At the DFT-r2SCAN level, a two-dimensional crystal of Ge$_{2}$PBr (in-plane strain: -2%, biaxial) (remark: doubtful) shows a mean electron mass of 0.44 m_e. According to optB88-vdW, InAlO3 in R32 (+1.5% uniaxial strain along [0001]) has a mean electron mass of 0.25 m_e. According to DFT-PBE, Sr2CaHf2O7 in I4mm has a mean electron mass of 0.52 m_e. At the DFT-PBEsol level, TiSi2O6 in C222 (remark: doubtful) shows a mean electron mass of 3.16 m_e. According to DFT-PBEsol, SnGeO$_{4}$ in P2$_{1}$/c has a mean electron mass of 0.15 m_e. According to DFT-PBEsol, SiGe$_{2}$N$_{4}$ in P2$_{1}$/m (shear strain of +4.5% between the [001] and [010] directions) has a mean electron mass of 0.33 m_e. At the rev-vdW-DF2 level, WMo$_{3}$S$_{3}$Te$_{5}$ in Pm (ε$_{biax}$ = -0.8% in the (001) plane) (remark: doubtful) shows a mean electron mass of 0.59 m_e. At the DFT-r2SCAN level, Mg$_{2}$ZrTiO$_{6}$ in P4/mmm shows a mean electron mass of 0.33 m_e. According to DFT-PBE, cinnabar-type mercury telluride (ε$_{biax}$ = +2% in the (0001) plane) has a mean electron mass of 0.50 m_e. In the lab, unstrained HgTe (cubic, F-43m) shows an electron mass of 0.03 m_e. At the DFT-PBE level, GaAl$_{2}$As$_{2}$P in Cm (+1.2% uniaxial deformation along [100]) shows a mean electron mass of 0.35 m_e. At the DFT-PBE level, ScInO$_{3}$ in Cm shows a mean electron mass of 0.32 m_e. According to DFT-r2SCAN, NaFeAsO$_{4}$ in Pnma (remark: not the ground state) has a mean electron mass of 0.41 m_e.